{"formula": "a-InGaZnO4 model prepared by cooling at 270 K/ps", "case": "In atom (with a share of the trapped electrons; neighbours O at 2.07, 2.20, 2.33 and 2.39 Å; nearest metal In at 2.76 Å; 3.21 Å from the defect) at interstitial H (charge -1; as a hydroxyl; nearest metals In at 2.5 Å, In at 2.5 Å, In at 2.8 Å, Zn at 2.8 Å and In at 3.0 Å)", "xc": "r2SCAN", "remark": "not checked against measurements; a learned potential made the glass; metals trap two of the electrons, and in HSE06 such forms are almost never as stable as charge +1; without the cell's charged background, about 0.2 eV higher per unit of positive charge; with the core hole its sign may differ", "initial-state In 1s binding energy relative to the average for indium in the defect-free film [eV]": 0.19, "initial-state chemical shift of the In 1s XPS binding energy from the same atom's defect-free value [eV]": -0.30}